Computed values

compound & symmetry & system & theory & remark & ΔEf [eV] \\
\hline
MoNbTaW5 & R3m & neutral missing tungsten atom (next to 1 Mo, 1 Nb, 3 Ta and 9 W), 32-atom supercell, elemental reference states & r2SCAN & - & 3.8 \\
As2Ga6InSb5 & R3m & neutral interstitial arsenic, 42-atom supercell, elemental reference states & PBEsol & - & 1.9 \\
AlMo6Pt & Pm-3 & neutral carbon at an interstitial site, 32-atom supercell, elemental reference states & PBEsol & - & 2.3 \\
SSe3W2 & P3m1 & neutral missing selenium atom (site 2 of 3), 24-atom supercell, elemental reference states & PET-OMat-S+D3(BJ) (machine-learned potential) & - & 3.3 \\
CaScPt4 & F-43m & neutral Pt-on-Sc antisite, 24-atom cell, from the pure elements & MACE-MPA-0 (machine-learned potential) & - & 2.3 \\
Mo2Ta2CN3 & P3m1 & neutral Ta vacancy (next to 6 N), 32-atom cell, from the pure elements & PBE & - & 3.8 \\
tetragonal BaO3Ti & - & neutral interstitial titanium, 40-atom supercell at -1% equibiaxial strain parallel to (001), pure elements as reservoirs & PET-OMat-S (machine-learned potential) & - & 3.7 \\
BeMg2S2Se & P3m1 & neutral magnesium antisite on the beryllium site, 24-atom supercell, elemental reference states & r2SCAN & - & -1.6 \\
C54 Ge2Ti & - & neutral missing germanium atom, 36-atom cell, Ti-rich growth conditions & r2SCAN & doubtful: it includes the strain energy of another functional's geometry & 0.7 \\
Cl4K2Pd & P4/mmm & neutral missing potassium atom, 28-atom supercell at +0.75% equibiaxial strain parallel to (001), pure elements as reservoirs & PET-OMat-S (machine-learned potential) & - & 4.1 \\
Pb3SSeTe & P3m1 & neutral sulfur antisite on the selenium site, 24-atom supercell, elemental reference states & PET-MAD-S 1.6 (machine-learned potential) & - & 0.0 \\
wurtzite AlP & - & neutral interstitial aluminum, 36-atom cell, Al-rich growth conditions & LDA & doubtful: it includes the strain energy of another functional's geometry & 2.9 \\
S3Sb4Te3 & - & neutral sulfur antisite on the antimony site (next to 2 S and 4 Te) in a sheet, 20-atom supercell, elemental reference states & PBEsol & - & 1.1 \\
AlN & F-43m & neutral Al vacancy, 32-atom cell, N-rich & PBEsol & - & 6.5 \\
TaWS4 & P-6m2 & neutral W vacancy, 24-atom cell, from the pure elements & PBE+D3(BJ) & - & 6.3 \\
Sn3Ge2SiN8 & C2/m & neutral Si-on-Sn antisite (6-fold site), 28-atom cell, from the pure elements & r2SCAN & doubtful: it includes the strain energy of another functional's geometry & -2.4 \\
IrRu & P-6m2 & neutral ruthenium antisite on the iridium site, 36-atom cell, Ir-rich growth conditions & PBEsol & - & -0.1 \\
MoTe4W & P-6m2 & neutral molybdenum antisite on the tungsten site, 24-atom supercell, elemental reference states & rev-vdW-DF2 & - & -0.6 \\
Al2C3Zr5 & R-3m & neutral missing carbon atom (site 2 of 2), 30-atom supercell, elemental reference states & PET-OMat-S (machine-learned potential) & - & 2.8 \\
AuCoHf2Sn2 & R3m & neutral missing hafnium atom (10-fold site), 24-atom supercell, elemental reference states & PBE & doubtful: it includes the strain energy of another functional's geometry & 3.9 \\
Pb5S4Se & C2/m & neutral missing lead atom (site 1 of 3), 30-atom supercell, elemental reference states & PBEsol & - & 2.2 \\
Se4Ti5 & I4/m & neutral interstitial selenium, 27-atom cell, Ti-rich growth conditions & r2SCAN & - & 5.6 \\
N2TiZr & R-3m & neutral zirconium antisite on the titanium site, 28-atom supercell, elemental reference states & LDA & - & 0.2 \\
GeTiY & P4/nmm & neutral missing yttrium atom, 24-atom supercell, elemental reference states & rev-vdW-DF2 & doubtful: it includes the strain energy of another functional's geometry & 3.5 \\
SSeTeZn3 & P3m1 & neutral missing sulfur atom, +0.75% biaxial strain in the (0001) plane of the ordered structure, 24-atom supercell, referenced to the pure elements & LAK & doubtful: it includes the strain energy of another functional's geometry & 3.8 \\
PPdTe & Cm & neutral tellurium antisite on the palladium site, 24-atom supercell, elemental reference states & SevenNet-0 (machine-learned potential) & - & 1.5 \\
K2TaNbO6 & P4/mmm & neutral Ta vacancy, 40-atom cell, from the pure elements & PBEsol & - & 18.1 \\
CNNb2 & P-3m1 & neutral interstitial nitrogen, 36-atom supercell, elemental reference states & r2SCAN & doubtful: it includes the strain energy of another functional's geometry & 4.0 \\
HfN & P63/mmc & neutral missing nitrogen atom, Hf-rich chemical potentials, 36 atoms per supercell, biaxial ε∥ = +1% in (0001) & PET-MAD-S 1.6 (machine-learned potential) & - & -0.3 \\
HgS2Zn & P3m1 & neutral mercury antisite on the zinc site (site 2 of 3), 36-atom supercell, elemental reference states & PBE & - & 1.3 \\
beta-NaS & - & neutral missing sulfur atom, 32-atom cell, Na-rich growth conditions & PBEsol & - & -1.0 \\
AlAs4Ga3 & P-4m2 & neutral missing gallium atom (site 2 of 2), 32-atom supercell at +1% equibiaxial strain parallel to (001), pure elements as reservoirs & LDA & doubtful: it includes the strain energy of another functional's geometry & 3.4 \\